## m-hafnium(IV) oxide, (N_i–Ti_Hf) defect complex, charge +2, spin 1/2, about C1 symmetry, nucleus: Hf with 7 O at 2.03 to 2.29 Å and 1 N at 2.93 Å, 2.93 Å from the atom with the most spin
HSE06 results
remark: the isotropic part lacks core polarization
¹⁷⁷Hf isotropic hyperfine parameter a_iso: 19.2 MHz
axial part (A∥ − A_iso)/2 of the ¹⁷⁷Hf hyperfine tensor: 1.41 MHz

## unmodified ruthenium (0001), ordered monolayer of the carboxylic acid C12H25NO2 (R-COOH → RCOO* + ½ H2, R = 11-aminoundecyl), 4.54 molecules/nm², 2 per cell
BEEF-vdW on rev-vdW-DF2 geometries results
remark: not checked against measurements
grafting energy per molecule from the vapour onto the ungrafted surface (favourable when negative): -1.70 eV
work function Φ of the uncoated substrate: 5.23 eV

## adsorbate-free Y2O3(111) (bixbyite), reaction Y* + TiF4(g) → [1 Ti in Y's place, with 1 F adsorbed]* + YF3(g) at a top Y atom (originally bonded to 5 O), 1.94 nm² supercell
rev-vdW-DF2//r2SCAN+rVV10 results
remark: not checked against measurements
reaction energy of the conversion: -0.44 eV

## amorphous 3:2:1 indium-gallium-zinc oxide, O atom (bonded to 1 In and 2 Ga; 3.23 Å from the defect) at an O vacancy with one H 2.8 Å away (charge -1; as H on metal; the missing O was bonded to 4 In; the metals nearest to the vacant site are In at 1.7 Å, In at 2.0 Å, In at 2.2 Å, In at 2.4 Å and Ga at 3.4 Å)
LAK on r2SCAN geometries results
remark: such values missed their lab check; a learned potential made the glass; it may ionize in a larger cell; metals trap two of the electrons, and in HSE06 such forms are almost never as stable as charge +1
¹⁷O quadrupole coupling constant (C_Q): 3.87 MHz

## ordered Hf0.5Zr0.5O2 [Pc, No. 7], (H_i–Ti_Hf) defect complex, polar orthorhombic phase, alternating Hf and Zr (001) layers, charge state -3, C1 symmetry
HSE06 at r2SCAN's lattice results
bond length r(H–Zr) in the defect centre: 1.966 Å

## amorphous Ga-Zn-O with Ga:Zn = 1:5, O atom (bonded to 2 Ga and 2 Zn; 3.73 Å from the defect) at an O vacancy holding one H (charge +1; as H on metal; the missing O was bonded to 1 Ga and 3 Zn; nearest metals Zn at 1.9 Å, Ga at 2.0 Å, Zn at 2.0 Å, Zn at 2.4 Å and Zn at 3.1 Å)
r²SCAN results
remark: such values missed their lab check; a learned potential made the glass
¹⁷O quadrupole coupling constant (C_Q): 4.23 MHz
asymmetry parameter η of the electric field gradient tensor: 0.35

## deposition of Ni(s) from NiCl2(g) and 1/2 N2H4(g), releasing 1/2 N2(g) and 2 HCl(g)
ωB97M(2) with measured sublimation enthalpies results
remark: the same calculation in ωB97M-V missed its lab check
ΔH_rxn(298 K): -1.51 eV

## intermediate in the gas-phase ligand metathesis WH3(O)Cl + BH3 → WH4(O) + BH2Cl, singlet state, old and new bonds both present
ωB97M-V//ωB97X-D3(BJ) results
remark: not checked against measurements
H_rel (298 K, separated reactants as zero): -96.5 kJ mol⁻¹

## the gas-phase protolysis NbF3I2 + HI → NbF2I3 + HF
PW6B95-D3(BJ)//ωB97X-D3(BJ) results
remark: the same calculation in ωB97M-V missed its lab check on activation energies
activation enthalpy ΔH‡ at 298 K for the singlet pathway from isolated reactants: 32.3 kJ mol⁻¹

## reaction Rh(acac)(cod)* + O* → Rh(acac)* + cyclo[CH(O)CH2CH2CHCHCH2CH2CH]* on Rh(211), acac: acetylacetonate, cod: 1,5-cyclooctadiene
r2SCAN+rVV10//rev-vdW-DF2 results
remark: the same calculation in rev-vdW-DF2 missed its lab check; the barrier may be far too high, as the path may not begin at the reactant's lowest pose; only an estimate, as no saddle converged; the slab's lower magnetic state isn't used
reaction barrier referenced to the separately adsorbed reactants: 2.12 eV

## amorphous Ga-Zn-O with Ga:Zn = 1:1, Ga atom (bonded to 4 O; 3.54 Å from the defect) at interstitial H (charge +1; as a hydroxyl; nearest metals Ga at 2.4 Å, Zn at 2.4 Å, Ga at 3.0 Å, Zn at 3.1 Å and Zn at 3.5 Å)
HSE06 on r2SCAN geometries results
remark: such values missed their lab check; a learned potential made the glass
⁷¹Ga C_Q: 21.8 MHz

## amorphous 5:1:3 indium-gallium-zinc oxide, In atom (bonded to 6 O; 3.48 Å from the defect) at an O vacancy (charge +2; the missing O was bonded to 2 In and 2 Zn; nearest metals Zn at 2.4 Å, In at 2.6 Å, Zn at 2.6 Å, In at 2.7 Å and In at 3.3 Å)
LAK on r2SCAN geometries results
remark: such values missed their lab check, which had only other elements; a learned potential made the glass; includes a lasting rearrangement of the glass
¹¹⁵In nuclear quadrupole coupling constant (C_Q): -181 MHz